Compound, Case, Functional, Remark, Result
bare TiN(100), "reaction HCOOH → O2CH* + H* (by O-H scission, with the H going to the surface's N), 1.16 nm² cell, gas at 10 Pa", transition-state theory on rev-vdW-DF2//r2SCAN+rVV10, this method missed its lab check on sticking probabilities, "decadic logarithm of the rate coefficient in s⁻¹ for reaction out of the adsorbed state at 250 °C 12.9; log10(k_rev/s⁻¹) at 250 °C 8.2; log10 of the site-normalized forward reaction rate in s⁻¹ at 250 °C, treating the reaction as irreversible 4.5"
amorphous SiO2 with 4.1 OH per nm², "reaction O-H* + RuO4 → O-RuO3(OH)* at a full inhibitor layer of HCOOH (bound by HCOOH + OH* → CHO2* + H2O; 4.1 per nm²), less one molecule per cell,, 1.45 nm² cell, gas at 10 Pa", transition-state theory on rev-vdW-DF2//r2SCAN+rVV10, not checked against measurements; one patch of a glass that a learned potential made; the slab has a lower form; with estimated vibrations, decadic logarithm of the rate coefficient in s⁻¹ for reaction out of the adsorbed state at 250 °C -3.1
Si(100)-(2×1) with H-Si-Si-H surface dimers (one H per dimer atom), "reaction Si-H* + Mo(MeCp)(CO)2(NO) → Si-Mo(CO)2(NO)* + MeCpH (Mo(MeCp)(CO)2(NO) = dicarbonyl(methylcyclopentadienyl)(nitrosyl)molybdenum), 1.18 nm² slab cell, gas phase at 10 Pa", transition-state theory on rev-vdW-DF2//r2SCAN+rVV10, this method missed its lab check on sticking probabilities; with estimated vibrations, decadic logarithm of the rate coefficient in s⁻¹ for reaction out of the adsorbed state at 250 °C -6.6
bare W(110), "reaction [C6H13S]* + Hf(NMe2)4 → NMe2* + [C6H13S]Hf(NMe2)3 (Hf(NMe2)4 = tetrakis(dimethylamido)hafnium) at a full inhibitor layer of hexanethiol (bound by HexSH → C6H13S* + ½ H2; 6.1 per nm²), less one molecule per cell,, 1.48 nm² cell, gas at 10 Pa", transition-state theory on rev-vdW-DF2//r2SCAN+rVV10, "not checked against measurements; from a constrained structure, not a true saddle; the reference layer relaxed to a lower form; with estimated vibrations", decadic logarithm of the rate coefficient in s⁻¹ for reaction out of the adsorbed state at 250 °C -57.7
a-TiO2 slab with 4.1 surface OH per nm², "reaction O-H* + Ru(EtCp)2 → O-Ru(EtCp)* + EtCpH (Ru(EtCp)2 = bis(ethylcyclopentadienyl)ruthenium) at a full inhibitor layer of 3-hexyne (bound by hexyne + H* → C6H11*; 2.7 per nm²), 1.46 nm² slab cell, gas phase at 10 Pa", transition-state theory on HSE06-D3(BJ)//r2SCAN+rVV10, not checked against measurements; an unconfirmed saddle; one patch of a glass that a learned potential made; with estimated vibrations, decadic logarithm of the rate coefficient in s⁻¹ for reaction out of the adsorbed state at 250 °C -21.8
a-Al2O3 slab with 7.2 surface OH per nm², "reaction Mo(CO)6 → Mo(CO)5* + CO at a full inhibitor layer of HCOOH (bound by HCOOH + OH* → CHO2* + H2O; 4.5 per nm²), less one molecule per cell,, 1.11 nm² slab cell, gas phase at 10 Pa", transition-state theory on rev-vdW-DF2//r2SCAN+rVV10, not checked against measurements; one patch of a glass that a learned potential made; the slab has a lower form; with estimated vibrations, decadic logarithm of the rate coefficient in s⁻¹ for reaction out of the adsorbed state at 250 °C -1.6
"HfO2 (amorphous, 6.7 OH/nm²) with the adsorbate from Ru(dmbd)(CO)3 → Ru(dmbd)(CO)2* + CO", "reaction Ru(dmbd)(CO)2* + H2 → RuH(CO)2(dmbd·H)* (and then RuC8H12O2 leaves to the gas), 1.19 nm² slab cell, gas phase at 10 Pa", transition-state theory on rev-vdW-DF2//r2SCAN+rVV10, not checked against measurements; one patch of a glass that a learned potential made; the precursor's own reaction is doubtful; the saddle may be that of another motion, decadic logarithm of the rate coefficient in s⁻¹ for reaction out of the adsorbed state at 250 °C 5.8
bare Ru(0001), "reaction Ru(tmm)(CO)3 → Ru(tmm)(CO)3* (between the inhibitors; Ru(tmm)(CO)3 = tricarbonyl(trimethylenemethane)ruthenium) at a full inhibitor layer of 1,2,4-triazole (bound by triazole → C2H3N3*; 3.8 per nm²), less one molecule per cell,, 1.57 nm² cell, gas at 10 Pa", transition-state theory on rev-vdW-DF2//r2SCAN+rVV10, "not checked against measurements; from a constrained structure, not a true saddle; the inhibitors move aside, over an unknown barrier; the top may be a constrained point on the way into the layer; with estimated vibrations", decadic logarithm of the rate coefficient in s⁻¹ for reaction out of the adsorbed state at 250 °C 9.5
"amorphous Si3N4, surface groups: 4.3 NH2/nm² + 4.3 NH/nm²", "reaction [C6H4N3]* + HfCp(NMe2)3 → NMe2* + [C6H4N3]Hf(C5H5)(NMe2)2 (HfCp(NMe2)3 = (cyclopentadienyl)tris(dimethylamido)hafnium) at a full inhibitor layer of benzotriazole (bound by benzotriazole + NH2* → C6H4N3* + NH3; 3.4 per nm²), less one molecule per cell,, 1.16 nm² slab cell, gas phase at 10 Pa", transition-state theory on ωB97M-V//r2SCAN+rVV10, not checked against measurements; its edge-sharing tetrahedra may be unusually reactive; one patch of a glass that a learned potential made; the slab has a lower form; with estimated vibrations, decadic logarithm of the rate coefficient in s⁻¹ for reaction out of the adsorbed state at 250 °C -13.6
bare (111) face of copper, "reaction imidazole → N2C3H3* + H* (by N-H scission), 0.88 nm² slab cell, gas phase at 10 Pa", transition-state theory on optB88-vdW//r2SCAN+rVV10, r2SCAN+rVV10 missed its lab check on sticking probabilities; with estimated vibrations, decadic logarithm of the rate coefficient in s⁻¹ for reaction out of the adsorbed state at 250 °C 0.5